Compound, Space group, Method, E_f [eV per atom]
Li2ZnGe3, P63mc, GGA-PBE, -0.21
rhombohedral lead metastannate (PbSnO3), No. 148, r²SCAN, -1.62
rhombohedral Cu4MgSe2S, No. 166, HSEsol, -0.54
Co7Pt, Fm-3m, r²SCAN, -0.01